Calculated properties

Ag$_2$ZnSiS$_4$ in I$\bar{4}$, no. 82, -0.8% uniaxial deformation along [110] by HISS -> calculated band gap 3.43 eV [expt.: unstrained Ag2ZnSiS4 (Pc): optical gap 3.28 eV]